{"compound": "β-brass (CuZn)", "space_group": "Pm-3m, No. 221", "method": "PET-OMat-S (machine-learned potential)", "polycrystalline shear modulus in the Voigt-Reuss-Hill approximation [GPa]": 33.03, "modulus of elasticity (Hill average) [GPa]": 90.42, "stiffness matrix element C11 [GPa]": 122.7, "stiffness matrix element C12 [GPa]": 110.7, "stiffness matrix element C44 [GPa]": 83.53, "VRH Poisson's ratio": 0.369, "expt.": "shear modulus 36.9 GPa (298 K, Hill average of single-crystal elastic constants, ultrasonic), C11 129 GPa (B2, single crystal, 298 K), C12 109.1 GPa (beta-brass, single crystal, 298 K, ultrasonic pulsing), C44 82 GPa (B2, single crystal, 298 K), Poisson's ratio 0.356 (298 K, adiabatic, Hill average of single-crystal elastic constants, ultrasonic); CuZn (bcc): Young's modulus 98.067 GPa (polycrystal)"}
{"compound": "ordered Mg0.375Zn0.625Te", "space_group": "Pm, No. 6", "method": "MACE-MPA-0+D3(BJ) (machine-learned potential)", "polycrystalline shear modulus in the Voigt-Reuss-Hill approximation [GPa]": 15.48, "modulus of elasticity (Hill average) [GPa]": 38.78}
{"compound": "Cu3Pd7", "space_group": "C2, No. 5", "method": "PET-OMat-S (machine-learned potential)", "polycrystalline shear modulus in the Voigt-Reuss-Hill approximation [GPa]": 44.49, "modulus of elasticity (Hill average) [GPa]": 121.8}
{"compound": "ZrVN2", "space_group": "P4/mmm", "method": "MACE-MPA-0 (machine-learned potential)", "polycrystalline shear modulus in the Voigt-Reuss-Hill approximation [GPa]": 100.7, "modulus of elasticity (Hill average) [GPa]": 263.7, "stiffness matrix element C11 [GPa]": 364.9, "stiffness matrix element C12 [GPa]": 171.3, "stiffness matrix element C13 [GPa]": 144.4, "stiffness matrix element C33 [GPa]": 421.3}